Simulation summary

When ZrRu2Ge [P4/mmm] is calculated with DFT (LDA), the formation energy is -0.6 eV per atom.
We ran PET-MAD-S 1.6 (machine-learned potential) on BeNaAs [P6̄m2] and found that its formation energy is -0.5 eV per atom.
When Mg₆GeO₈ [Fm3̄m] is calculated with r²SCAN+D3(BJ)-ATM, the formation energy is -2.8 eV per atom.
We ran SCAN on Ga₃AlTa₄B₄ [Cm] (remark: doubtful: it includes the strain energy of another functional's geometry) and found that its formation energy is -0.4 eV per atom.
We ran optB86b-vdW on AlY₃Mg₂ [P3̄m1] and found that its formation energy is -0.2 eV per atom.
We ran GAM on PtHfSr₂O₆ [C2/m] (remark: doubtful: it includes the strain energy of another functional's geometry) and found that its formation energy is -2.1 eV per atom.
When HfZr2Co3Ni3Ga3 [Imm2] is calculated with DFT-HSE06 (remark: doubtful: it includes the strain energy of another functional's geometry), the formation energy is -0.6 eV per atom.
When beta-SeO2 [Pmc21] is calculated with SCAN+rVV10, the formation energy is -0.8 eV per atom. When SeO2 (P42/mbc) is measured, the formation enthalpy is -56.33 kcal/mol (298 K).